wolframite-type nickel molybdate
functional: HSE06 hybrid DFT
remark: not the ground state
minimum optical phonon frequency ω_min at the Γ point (imaginary modes negative): 100.8 cm^-1